Simulation summary

formula  space group  system  functional  remark  result
Al$_2$InSb$_3$  Pm  neutral aluminum vacancy defect (site 3 of 4), 24-atom cell, from the pure elements  SCAN  doubtful: it includes the strain energy of another functional's geometry  E$_f$ 2.55 eV
HfSe$_6$Sn$_2$  R$\bar{3}$  atomically thin sheet, 1 layer  DFT (LDA)  -  E$_{vac}$ − E$_{CBM}$ 6.00 eV
Cu$_6$Ge$_2$Y  P4/mmm  lead replacing germanium, 1 in 8  DFT-r2SCAN  -  density of states within about 0.4 eV of the Fermi energy 0.314 states/eV per atom
FSeY(10$\bar{1}$0) surface  P6$_3$/mmc  7.0 Å film  vdW-DF-cx  doubtful: it includes the strain energy of another functional's geometry  surface energy γ 0.96 J/m^2
AuLa$_2$Si$_2$Zn  P$\bar{6}$m2  neutral gold vacancy defect, 24-atom cell  DFT-r2SCAN  -  average outward movement of the atoms coordinating the defect site 0.038 Å; largest displacement of a host atom 0.044 Å
Mg2Cd2Te3Se  C2  -  DFT-PBEsol  -  aggregate compressional wave velocity V$_P$ 3.498 km/s; polycrystalline shear wave velocity 1.662 km/s; Debye temperature (elastic) 175.4 K
BrClSn  Pnma  neutral chlorine self-interstitial, 24-atom cell, from the pure elements  optB86b-vdW  doubtful: it includes the strain energy of another functional's geometry  E$_f$ 0.54 eV
Sc3ZnGa3Ge2  P-62m  -  DFT-PBEsol  -  density of states within about 0.2 eV of the Fermi energy 0.461 states/eV per atom; Hill-averaged shear modulus G$_H$ 45.82 GPa; aggregate Young's modulus Y (VRH) 117.8 GPa; elastic stiffness constant C$_{11}$ 149.1 GPa; elastic stiffness constant C$_{12}$ 69.10 GPa; elastic stiffness constant C$_{13}$ 57.07 GPa
Cd$_3$Hg$_3$MgS$_7$  Cm  -  DFT-PBEsol  -  incompressibility 60 GPa
H$_2$S$_2$SeTh$_2$  R$\bar{3}$m  atomically thin sheet, 1 layer  HSE06+D3(BJ)  -  ionization energy 7.86 eV
Fe$_6$Si$_6$Y  P6/mmm  tin replacing silicon (site 2 of 3), 1 in 18  DFT-PBEsol  -  substitution energy 1.64 eV
SSe$_3$Zn$_4$  P$\bar{4}$m2  copper replacing zinc (next to 4 Se), 1 in 16  r2SCAN+rVV10  doubtful  net spin magnetisation per cell 0.333 μ_B; maximum local spin moment 0.122 μ_B